First-principles data

- In2AsSb (R-3m): PET-OMAD-S (machine-learned potential) (remark: without LO-TO splitting) highest-frequency Γ mode without LO–TO splitting 125 1/cm